With binary-encounter-Bethe (BEB) theory on G0W0 levels//ωB97X-D3(BJ), we obtain for gaseous CrCp2 (name: bis(cyclopentadienyl)chromium) (remark: not checked against measurements) a total ionization cross section at an incident electron energy of 8 eV of 0.440 Å², a total ionization cross section at an incident electron energy of 10 eV of 1.57 Å², a total ionization cross section at an incident electron energy of 12 eV of 3.25 Å², a total ionization cross section at an incident electron energy of 15 eV of 6.53 Å², a total ionization cross section at an incident electron energy of 20 eV of 12.5 Å² and a total ionization cross section at an incident electron energy of 30 eV of 21.2 Å².
Calculations on gaseous Cu(acac)(py) (name: (acetylacetonato)(pyridine)copper) with binary-encounter-Bethe (BEB) theory on Hartree-Fock orbitals with an ωB97M-V threshold (remark: not checked against measurements; its ionization threshold is unsure) yield a total ionization cross section at an incident electron energy of 8 eV of 0.117 Å², a total ionization cross section at an incident electron energy of 10 eV of 0.682 Å², a total ionization cross section at an incident electron energy of 12 eV of 1.61 Å², a total ionization cross section at an incident electron energy of 15 eV of 3.62 Å², a total ionization cross section at an incident electron energy of 20 eV of 8.64 Å² and a total ionization cross section at an incident electron energy of 30 eV of 17.1 Å².
With binary-encounter-Bethe (BEB) theory on Hartree-Fock orbitals with an ωB97M-V threshold, we obtain for gaseous V(NH2)4 (name: tetraamidovanadium) (remark: not checked against measurements; its ionization threshold is unsure) a total ionization cross section at an incident electron energy of 8 eV of 0.0103 Å², a total ionization cross section at an incident electron energy of 10 eV of 0.106 Å², a total ionization cross section at an incident electron energy of 12 eV of 0.746 Å² and a total ionization cross section at an incident electron energy of 15 eV of 2.10 Å².
With binary-encounter-Bethe (BEB) theory on G0W0 levels//ωB97X-D3(BJ), we obtain for gaseous SeMePh (name: methyl(phenyl)selenium) (remark: not checked against measurements) a total ionization cross section at an incident electron energy of 8 eV of 0.0501 Å², a total ionization cross section at an incident electron energy of 10 eV of 0.756 Å², a total ionization cross section at an incident electron energy of 12 eV of 2.04 Å², a total ionization cross section at an incident electron energy of 15 eV of 4.61 Å², a total ionization cross section at an incident electron energy of 20 eV of 9.45 Å² and a total ionization cross section at an incident electron energy of 30 eV of 16.2 Å².
With binary-encounter-Bethe (BEB) theory on G0W0 levels//ωB97X-D3(BJ), we obtain for gaseous Nb(OEt)3 (name: triethoxoniobium) (remark: not checked against measurements) a total ionization cross section at an incident electron energy of 8 eV of 1.23 Å², a total ionization cross section at an incident electron energy of 10 eV of 2.07 Å², a total ionization cross section at an incident electron energy of 12 eV of 3.29 Å², a total ionization cross section at an incident electron energy of 15 eV of 6.10 Å², a total ionization cross section at an incident electron energy of 20 eV of 12.2 Å² and a total ionization cross section at an incident electron energy of 30 eV of 21.0 Å².
With binary-encounter-Bethe (BEB) theory on G0W0 levels//ωB97X-D3(BJ), we obtain for gaseous Ta(OMe)2 (name: dimethoxotantalum) (remark: not checked against measurements; a ground state's spin is unsure) a total ionization cross section at an incident electron energy of 8 eV of 0.639 Å², a total ionization cross section at an incident electron energy of 10 eV of 1.76 Å², a total ionization cross section at an incident electron energy of 12 eV of 2.87 Å², a total ionization cross section at an incident electron energy of 15 eV of 4.77 Å², a total ionization cross section at an incident electron energy of 20 eV of 8.01 Å² and a total ionization cross section at an incident electron energy of 30 eV of 12.3 Å².